{"compound": "MgCu2In2S5", "space_group": "Cm", "system": "biaxially strained by +4.5% in the (010) plane", "method": "r2SCAN", "longest In–neighbour distance in the first coordination sphere [Å]": 2.580, "εzz (z normal to the (010) plane) [%]": -3.132}
{"compound": "Rb2AlH5", "space_group": "P4/mmm", "method": "r2SCAN", "lowest q = 0 optical phonon frequency ν_opt (minus sign if imaginary) [1/cm]": 71.68, "average high-frequency dielectric constant": 2.815, "long-wavelength refractive index n∞ averaged over polarisation directions": 1.678, "birefringence (ne − no)": 0.102}
{"compound": "Nb6PdPt", "space_group": "Pm-3", "method": "OFR2", "DOS within ~0.4 eV of EF [states/eV per atom]": 1.091, "energy of mixing ΔE_mix (reference states: Nb3Pt and Nb3Pd, both in space group Pm-3n) [meV/atom]": -2.335}
{"compound": "TiSiO4", "space_group": "I41/amd", "method": "WC", "calculated electronic band gap [eV]": 2.78}
{"compound": "ScNbO4", "space_group": "Cmc2_1", "system": "biaxially strained by +1.6% in the (001) plane", "method": "PBEsol", "remark": "without LO-TO splitting", "top zone-centre optical mode [1/cm]": 933}
{"compound": "Lu2RuNi3", "space_group": "R-3m", "system": "-3.6% (10-10) biaxial strain, out-of-plane dimension fixed", "method": "HSE06", "lowest q = 0 optical phonon frequency ν_opt (minus sign if imaginary) [1/cm]": 104.3}
{"compound": "ordered Mg0.4Cd0.2Zn0.4Se", "space_group": "Imm2", "method": "PBEsol", "electron effective mass m* [m_e]": 0.12}
{"compound": "Ni4Au", "space_group": "R-3m", "system": "at 6 GPa", "method": "r2SCAN", "remark": "without LO-TO splitting", "top zone-centre optical mode [1/cm]": 300}